DFT results

- triclinic Ba5Ti2N6 in P-1: hybrid DFT (HSE06) theoretical smallest direct gap 2.49 eV, theoretical electronic band gap E_g with SOC included 2.42 eV
- trigonal Li2CoO2 in P-3m1: hybrid DFT (HSE06) theoretical smallest direct gap 4.51 eV